DFT results

| Compound | System | Theory | Remark | Distance from the attacked Ga to the leaving O [Å] | Distance from the attacked Ga to the molecule's attacking H [Å] | Distance from the molecule's attacking H to the transferred H [Å] | Distance from the leaving O to the transferred H [Å] |
|---|---|---|---|---|---|---|---|
| amorphous InGaZnO₄ network | reaction Ga-O + H2 → Ga-H + H-O of one molecule with one Ga-O bond, at one 1.89 Å bond picked for a low transition state, with the attacked Ga bonded to 5 O, and the leaving O to 2 Ga and 1 Zn at angles of 96° and 149° to the bond, with the molecule beside it, before it reacts | r²SCAN+rVV10 | a learned potential made the glass; other bonds change too | 1.92 | 2.79 | 0.77 | 1.87 |